[PET-OMat-S (machine-learned potential)] InAl2PAs2 (Immm), on the lattice of GaAl2PAs2 (remark: without LO-TO splitting): maximum zone-center phonon frequency (no LO-TO splitting) = 305 1/cm